{"compound": "ZrTi2TaGe2", "space_group": "P4mm", "method": "TM", "mean density of states in a window of roughly ±0.4 eV centred on EF [states/eV per atom]": 0.702}
{"compound": "Co3Cu3Te8", "space_group": "R-3m", "method": "HSE06", "mean density of states in a window of roughly ±0.4 eV centred on EF [states/eV per atom]": 0.314}